Computed values

Compound  System  Functional  Remark  Result
*CH3OH → *CH3O + *H on CH2CHCH2*-precovered Mo(110), 2.7 CH2CHCH2* nm⁻²  1.12 nm² cell  r2SCAN+rVV10//rev-vdW-DF2  the same calculation in rev-vdW-DF2 missed its lab check on clean surfaces' barriers  forward activation barrier from the adsorbed reactant 0.29 eV; reverse activation barrier from the separately adsorbed products 2.01 eV; coverage-induced shift of the transition-state energy from its clean-surface value, both relative to the gas phase 0.25 eV
reaction CoCp(CO)2* → Co(CO)2* + (Cp)* on Si-terminated CoSi2(111)  -  r2SCAN+rVV10//rev-vdW-DF2  the same calculation in rev-vdW-DF2 missed its lab check; DFT didn't follow the whole path  forward activation barrier from the adsorbed reactant 0.84 eV; Ea,app (from the gas-phase reactant) -0.79 eV
splitting of surface-bound MoCl5 into surface-bound MoCl4 and one chlorine adatom on the (001) face of beta-Mo2N terminated by molybdenum and nitrogen  -  r2SCAN+rVV10//rev-vdW-DF2  the same calculation in rev-vdW-DF2 missed its lab check; may include the slab's own magnetism; it probably has a faster way to split  forward activation barrier from the adsorbed reactant 0.34 eV; Ea,app (from the gas-phase reactant) -7.20 eV
CO* -> C* + O* on Al-terminated Al3Ta(110)  -  r2SCAN+rVV10//rev-vdW-DF2  the same calculation in rev-vdW-DF2 missed its lab check  forward activation barrier from the adsorbed reactant 0.84 eV; Ea,app (from the gas-phase reactant) -0.10 eV
the reaction CHCHC* → CCHC* + H* on Rh(111) precovered with 4.0 C per nm²  1.01 nm² cell  RPBE//rev-vdW-DF2  the layer rearranges into a higher form than its reference, and a lower one may exist  forward activation barrier from the adsorbed reactant 0.80 eV; reverse activation barrier from the separately adsorbed products 0.47 eV; coverage-induced shift of the transition-state energy from its clean-surface value, both relative to the gas phase 0.56 eV
cyclo[C(CH2CH3)(SiH3)CHCHCHCH](ad) → C2H5C5H4(ad) + SiH3(ad) reaction on the Ni termination of δ-Ni2Si(100) (unit cell with b < a < c)  -  rev-vdW-DF2  this method missed its lab check; it probably has a faster way to split  forward activation barrier from the adsorbed reactant 1.23 eV; Ea,app (from the gas-phase reactant) -1.85 eV
scission of surface-bound SiH(CH3)3 into surface-bound SiH(CH3)2 and CH3 on Co(0001)  -  r2SCAN+rVV10//rev-vdW-DF2  the same calculation in rev-vdW-DF2 missed its lab check; it probably has a faster way to split  forward activation barrier from the adsorbed reactant 1.17 eV; Ea,app (from the gas-phase reactant) 0.71 eV
surface reaction AlClI_ads → AlCl_ads + I_ads on CoAl(110), Al/Co termination  -  optB88-vdW//rev-vdW-DF2  the same calculation in rev-vdW-DF2 missed its lab check; a bond is so stretched that an adsorbate may be little more than its pieces  forward activation barrier from the adsorbed reactant 0.18 eV
surface reaction Ru(cyclo[CCHCHCHCHCH])(chd)(ads) → Ru(chd)(ads) + cyclo[CCHCHCHCHCH](ads) on Ru(10-11)  chd: 1,3-cyclohexadiene  rev-vdW-DF2  this method missed its lab check  forward activation barrier from the adsorbed reactant 0.66 eV
the reaction Hhfac* → hfac* + H* on Ir(211)  Hhfac: hexafluoroacetylacetone (enol), hfac: hexafluoroacetylacetonate  optB88-vdW//rev-vdW-DF2  the same calculation in rev-vdW-DF2 missed its lab check  forward activation barrier from the adsorbed reactant 0.83 eV; Ea,app (from the gas-phase reactant) -1.62 eV
O atom transfer from adsorbed RuO2 to the Al-terminated RuAl(100) surface, leaving RuO*  -  r2SCAN+rVV10//rev-vdW-DF2  the same calculation in rev-vdW-DF2 missed its lab check; an earlier saddle may be higher; only an estimate, as no saddle converged  forward activation barrier from the adsorbed reactant 0.90 eV; Ea,app (from the gas-phase reactant) -5.90 eV
SiCl3N(C(CH3)(NCH3))(CH3)* → SiCl2N(C(CH3)(NCH3))(CH3)* + Cl* on Si-terminated RhSi(011) (MnP-type, b < a < c)  -  r2SCAN+rVV10//rev-vdW-DF2  the same calculation in rev-vdW-DF2 missed its lab check; a lower, chelated state may have been missed; the saddle is mainly another motion than the bond's breaking  forward activation barrier from the adsorbed reactant 0.54 eV
the reaction SiClF* → SiCl* + F* on Si-terminated C54-TiSi2(111) precovered with 17.6 Si per nm²  1.36 nm² cell  optB88-vdW//rev-vdW-DF2  the same calculation in rev-vdW-DF2 missed its lab check on clean surfaces' barriers; the surface itself rearranges; the layer rearranges into a lower form than its reference; the layer has a lower arrangement that the search missed; the search may have missed a lower arrangement of the layer  forward activation barrier from the adsorbed reactant 1.15 eV
surface reaction CH3CH2CH2CH_ads → CH3CH2CH2C_ads + H_ads on single-crystal Ni(111)  -  r2SCAN+rVV10//rev-vdW-DF2  the same calculation in rev-vdW-DF2 missed its lab check  forward activation barrier from the adsorbed reactant 0.24 eV
reaction Ti(CH3CH(CH3)O)(NH2)* → Ti(CH3CH(CH3)OH)(NH)* on N/Ti-terminated TiN(100)  -  optB88-vdW//rev-vdW-DF2  the same calculation in rev-vdW-DF2 missed its lab check  forward activation barrier from the adsorbed reactant 2.51 eV
reaction Mo(CO)* → Mo* + CO* on Si-terminated hexagonal MoSi2(10-11)  -  r2SCAN+rVV10//rev-vdW-DF2  the same calculation in rev-vdW-DF2 missed its lab check; an earlier saddle may be higher  forward activation barrier from the adsorbed reactant 1.30 eV
surface reaction CH3CHCHC(CH3)O_ads → CH3CCHC(CH3)O_ads + H_ads on NiAl(110), Al/Ni termination  -  optB88-vdW//rev-vdW-DF2  the same calculation in rev-vdW-DF2 missed its lab check  forward activation barrier from the adsorbed reactant 0.90 eV; Ea,app (from the gas-phase reactant) -0.44 eV
the reaction Ti(C2H5)I3* → Ti(C2H4)I3* + H* on Al-terminated γ-TiAl(110)  -  rev-vdW-DF2  this method missed its lab check; further bonds break past the saddle  forward activation barrier from the adsorbed reactant 0.92 eV
the reaction Ti(C2H5)(CH3)Cl2* → Ti(C2H4)(CH3)Cl2* + H* on Al-terminated Al3Ti(110)  -  rev-vdW-DF2  this method missed its lab check; further bonds break past the saddle  forward activation barrier from the adsorbed reactant 1.07 eV
cleavage of CH3NH2* into CH3* and NH2* on PtSi(011) terminated by Si (axis convention b < a < c)  -  optB88-vdW//rev-vdW-DF2  the same calculation in rev-vdW-DF2 missed its lab check  forward activation barrier from the adsorbed reactant 1.64 eV; Ea,app (from the gas-phase reactant) 0.14 eV
H atom transfer from adsorbed CH3CH(CH3)NCHC to the Si-terminated NiSi2(111) surface, leaving CH3C(CH3)NCHC*  -  rev-vdW-DF2  this method missed its lab check  forward activation barrier from the adsorbed reactant 1.31 eV
reaction Rh(acac)3* → Rh(CH3C(O)CC(CH3)O)(acac)2* + H* on Al/Rh-terminated RhAl(110)  acac: acetylacetonate  optB88-vdW//rev-vdW-DF2  the same calculation in rev-vdW-DF2 missed its lab check  forward activation barrier from the adsorbed reactant 0.89 eV; Ea,app (from the gas-phase reactant) -0.38 eV
the reaction COOH* → CO* + OH* on Si-terminated IrSi(011) (axes b < a < c)  -  rev-vdW-DF2  this method missed its lab check; the saddle is mainly another motion than the bond's breaking  forward activation barrier from the adsorbed reactant 0.99 eV
the reaction Al(Me-amd)(CH3)2* → Al(Me-amd)(CH3)* + CH3* on Al/Ir-terminated IrAl(110)  Me-amd: N,N'-dimethylacetamidinate  r2SCAN+rVV10//rev-vdW-DF2  the same calculation in rev-vdW-DF2 missed its lab check; the barrier may be too low, as DFT didn't follow the whole path  forward activation barrier from the adsorbed reactant 0.29 eV; Ea,app (from the gas-phase reactant) -1.96 eV